DFT results

TiAg2Pt (P4/mmm) | r²SCAN (remark: doubtful: it includes the strain energy of another functional's geometry) | formation energy per atom -0.17 eV/atom
TiPt2Al (P4/mmm), -3% biaxial strain in the (001) plane | EAM (force field) (remark: doubtful: it relaxed to a cell whose proportions differ from the given one's by over 8%) | mean atomic volume 15.4 Å³/atom
SrMg2Sb2O8 (R-3) | r²SCAN | CBM effective mass 0.38 m₀
Si3Ge5O16 (P1) | GGA-PBEsol (remark: doubtful) | hole effective mass mh* harmonically averaged over directions 3.741 m₀
CsLuS2 (R-3m) | mBEEF | calculated min. direct gap 3.443 eV
MoP2 (Cmc21) | r2SCAN+D3(BJ) | N(E) within ~0.2 eV of EF 0.156 states/eV per atom
Ag7Cu3 (C2/m), at 12 GPa | GGA-PBEsol | N(E) within ~0.2 eV of EF 0.248 states/eV per atom
YbZnSbF (P4/nmm) | GGA-PBEsol | crystallographic density Dx 8.526 g/cm3 | mean nearest-neighbour (NN) spacing 2.494 Å | cell parameter a 4.086 Å | lattice parameter c 8.847 Å | average Yb-site bond length (4 nearest neighbors) 2.304 Å